First-principles data

We ran ωB97M-V/SMD//B3LYP-D4 on the aqueous-phase oxidation of GeF3-SiH3 (a model cluster for SiGe) with H2O2 at the Ge-Si bond (extra explicit H2O: 3, etchant: 1 mol/L, reaction type: multistep oxidation) (remark: this method missed its lab check; ωB97M-V's barriers for Ge and SiGe are far above those from measured etch rates) and found that its gas-phase electronic part of the Gibbs energy barrier at 25 °C is 105.6 kJ/mol, its continuum solvation part of the Gibbs energy barrier at 25 °C is -23.0 kJ/mol, its thermal enthalpy part of the Gibbs energy barrier at 25 °C is 0.7 kJ/mol and its entropic (-TΔS) part of the Gibbs energy barrier at 25 °C is -2.0 kJ/mol.

When the aqueous cleavage of the Ta-N bond of TaO(OH)2-NHTaO(OH)2 (a cluster model of the oxidised surface of a nitride of Ta) by H3PO4 (3 further explicit waters, etchant at 1 mol/L, a path on which the metal first binds the new group) is calculated with ωB97M-V/SMD//B3LYP-D4 (remark: this method missed its lab check; another path, with a much lower barrier, may be taken instead; rough, as its top isn't a saddle; the metal has fewer neighbors than in many solids, so may react far more easily than its film; the metal may hold too few waters; ωB97M-V's barriers on metals are below measured ones; forms with a further bridge, which can be much lower, were left out), the gas-phase electronic part of the Gibbs energy barrier at 25 °C is 59.5 kJ/mol, the continuum solvation part of the Gibbs energy barrier at 25 °C is -10.9 kJ/mol, the zero-point part of the Gibbs energy barrier at 25 °C is -2.3 kJ/mol, the thermal enthalpy part of the Gibbs energy barrier at 25 °C is 1.9 kJ/mol and the entropic (-TΔS) part of the Gibbs energy barrier at 25 °C is -5.3 kJ/mol.